Simulation summary

HfZrMoZn (No. 216) | GGA-PBEsol | enthalpy of formation -0.12 eV per atom